- Si/Ru(0001) (single adatom): r²SCAN+rVV10 shortest adatom–Ru bond length at the global-minimum site 2.34 Å, height above the topmost atom of the clean surface at the most stable adsorption site 1.67 Å, net atomic charge from Bader analysis at the most stable site 0.58 e, absolute Hirshfeld spin moment of the adatom at its most stable site 0.00 μB